DFT (r2SCAN) run on tetragonal Co₂NiS₄ [I4₁/amd, No. 141] finished: density of states within about 0.4 eV of the Fermi level = 0.542 states/eV per atom
DFT-PBEsol run on tetragonal Mo₅Ta₃ [P4/mmm, No. 123], vanadium substitutional on molybdenum (next to 2 Mo and 6 Ta), sublattice concentration 1/20 finished: substitution energy = 0.2 eV